{"compound": "ordered KAlSe0.5S1.5", "space_group": "Cm", "method": "AM05", "hole eff. mass (directional harmonic avg.) [m_0]": 0.688}